Calculated properties

Within HISS, the (010) surface of Sr2OTe [Cmcm] (14.6 Å film) (remark: doubtful: it includes the strain energy of another functional's geometry) is found to have a surface energy of 0.5 J/m^2.
The (010) face of La6GeTe5 [C2/m] (slab thickness = 6.7 Å) was studied in PBEsol, where its surface energy equals 0.7 J/m^2.
Sb substituting for S (site 5 of 5) in Cd4Zn2S5Te [P1] (1/10 substitution) was studied in r2SCAN, where its cell parameter a equals 4.149 Å, its b equals 6.756 Å, its unit-cell edge length c equals 11.06 Å, its mean distance between the dopant and its 4 nearest neighbours equals 2.670 Å and its atomic volume change ΔΩ/Ω0 equals 2.687 %.
Within r2SCAN, Ag substituting for Ni (site 3 of 5) in Ni12ZnSb3 [P4/mmm] (Ag doping level: 4.17%) is found to have a cell parameter a of 3.738 Å, a unit-cell edge length c of 14.22 Å, a mean distance between the dopant and its 12 nearest neighbours of 2.668 Å and an atomic volume change ΔΩ/Ω0 of 2.158 %.
Zr4WZn3 [P4/mmm] was studied in HSEsol, where its near-Fermi-level density of states (DOS, window half-width ≈ 0.2 eV) equals 0.507 states/eV per atom.
Within r2SCAN, the (001) face of NiCu [C2/m] (slab thickness = 17.0 Å) (remark: doubtful: it includes the strain energy of another functional's geometry) is found to have a surface energy of 2.0 J/m^2.
Within PBEsol, PtNi2 [C2/m] is found to have a cell parameter a of 8.089 Å, a b of 3.661 Å and a unit-cell edge length c of 5.142 Å.
The (110) face of YScIrNi [F-43m] (slab thickness = 4.6 Å) was studied in HSE06 (remark: doubtful: it includes the strain energy of another functional's geometry), where its surface energy equals 1.2 J/m^2.
A neutral H interstitial in Sr2TeBr2 [R-3m] (35-atom cell) was studied in r2SCAN+D3(BJ), where its max. displacement of host atoms equals 0.169 Å.
Within PBEsol, BeTl2GeTe4 [I-42m] is found to have a CBM effective mass of 0.58 m_e.
Al substituting for Cu in Cu2SiTe4 [P-42m] (1 in 8) was studied in PET-MAD-S 1.6 (machine-learned potential), where its substitution energy E_sub equals -1.4 eV.
Within PET-OMat-S (machine-learned potential), Br substituting for Se in CsCo2Se2 [I4/mmm] (1/10 substitution) is found to have a substitution energy E_sub of 0.8 eV.
Within Tersoff (force field), the (010) face of SiC [Amm2] (slab thickness = 6.3 Å) (remark: doubtful: the reference from which the result counts may be unsound) is found to have a surface energy of 1.1 J/m^2. In experiments on SiC (hexagonal, P63mc), the mean surface energy is 3 J/m².
The (11-20) face of Ti4AuZnC2 [P-6m2] (slab thickness = 7.6 Å) was studied in HSE06, where its near-Fermi-level density of states (DOS, window half-width ≈ 0.2 eV) equals 0.427 states/eV per atom.
An ultrathin sheet of HfSeH2 [R-3m] (1-layer slab) was studied in r2SCAN+D3(BJ), where its computed minimum direct energy gap equals 1.286 eV.
Within r2SCAN+D3(BJ), neutral interstitial Se in ordered TiSnS0.5Se3.5 [P3m1] (36-site supercell, all Δμ = 0 relative to the elemental phases) (remark: doubtful: the cells may differ in a second way, such as a distortion that only some of them made, so their differences needn't come from the stated change) is found to have a defect formation enthalpy ΔHf of 1.7 eV.